First-principles data

[DFT-r2SCAN] TlEuOs2O8 (C2/c, No. 15): calculated band gap = 0.0 eV
[r²SCAN+rVV10] Ac2Ni2Br (R-3m, No. 166): plasma frequency = 2.42 eV, rms Fermi velocity = 2.80 ×10⁵ m/s, resistivity times mean free path = 25.8 ×10⁻¹⁶ Ω m², lowest plasma frequency = 1.36 eV, highest plasma frequency = 2.80 eV, resistivity times mean free path along best axis = 19.5 ×10⁻¹⁶ Ω m²
[DFT-r2SCAN] Na2SrV4O12 (P4/nbm): field gradient Vzz (Na) = 0.95 ×10²¹ V/m², field gradient's asymmetry (Na) = 0.02, quadrupole coupling size (Na) = 2.39 MHz, highest NQR line (Na) = 1.19 MHz, field gradient Vzz (Sr) = 4.05 ×10²¹ V/m², field gradient's asymmetry (Sr) = 0.00
[DFT-r2SCAN] Ag2Mg(SeO3)2 (C2/m, No. 12) (remark: elastically unstable): elastic constant (C44) = -10.9 GPa, elastic constant (C55) = 34.5 GPa, elastic constant (C66) = 21.6 GPa, elastic constant (C15) = 35.0 GPa, elastic constant (C25) = -0.1 GPa, elastic constant (C35) = 7.4 GPa
[DFT-r2SCAN] Fe2AuAl (P4mm, No. 99): interband ε2 (0.5 eV) = 83, interband ε2 (0.75 eV) = 49, interband ε2 (1 eV) = 34, interband ε2 (1.25 eV) = 22, interband ε2 (1.5 eV) = 14, interband ε2 (2 eV) = 17
[DFT-r2SCAN] Y(CO3)F (P-62m, No. 189): nearest neighbours (C–O) = 1.27 Å, nearest neighbours (Y–F) = 2.22 Å
[DFT-r2SCAN] Ni5RhIn3Sn3 (Pmm2, No. 25): states at the Fermi level per eV per atom of its element (Ni 3d) = 0.69, states at the Fermi level per eV per atom of its element (Rh 4d) = 0.60, states at the Fermi level per eV per atom of its element (In 5s) = 0.027, states at the Fermi level per eV per atom of its element (In 5p) = 0.31, states at the Fermi level per eV per atom of its element (Sn 5s) = 0.037, states at the Fermi level per eV per atom of its element (Sn 5p) = 0.29
[DFT-HSE06] CsSmMnSe3 (Cmcm, No. 63) (remark: 4f levels left out): calculated least direct gap = 2.92 eV
[DFT-r2SCAN] PdAgAu (I4mm, No. 107): states at the Fermi level per eV per atom of its element (Pd 4d) = 0.49, states at the Fermi level per eV per atom of its element (Ag 4d) = 0.054, states at the Fermi level per eV per atom of its element (Au 5d) = 0.098
[DFT-r2SCAN] Lu2FeGa8 (P4/mmm, No. 123): nearest neighbours (Fe–Ga) = 2.46 Å, nearest neighbours (Ga–Ga) = 2.61 Å, nearest neighbours (Lu–Ga) = 2.93 Å
[DFT-r2SCAN] Ni2ZnAl2 (P4/mbm): electrons per atom (filled shells, Ni 3d) = 9.0, band centre from the Fermi level (filled shells, Ni 3d) = -2.40 eV, electrons per atom (filled shells, Zn 3d) = 10, band centre from the Fermi level (filled shells, Zn 3d) = -7.81 eV, electrons per atom (filled shells, Al 3p) = 2.6, band centre from the Fermi level (filled shells, Al 3p) = -4.35 eV
[r²SCAN + spin-orbit coupling] C8H9NO3 (P21): r2SCAN gap with the coupling = 2.54 eV
[r²SCAN+U] RbAgNiF6 (P312, No. 149): nearest neighbours (Ni–F) = 2.00 Å, nearest neighbours (Ag–F) = 2.09 Å, nearest neighbours (Rb–F) = 2.80 Å
[DFT-HSE06] AgTeS2 (Pmn21, No. 31): calculated band gap with spin-orbit coupling = 0.00 eV
[DFT-r2SCAN] Ta4C3 (C2/m): elastic constant (C11) = 510 GPa, elastic constant (C12) = 178 GPa, elastic constant (C13) = 194 GPa, elastic constant (C22) = 524 GPa, elastic constant (C23) = 168 GPa, elastic constant (C33) = 520 GPa
[DFT-r2SCAN] Zn3GeF8 (Cm, No. 8): mean Bader charge (Zn) = 1.52 e, mean Bader charge (Ge) = 1.55 e, mean Bader charge (F) = -0.76 e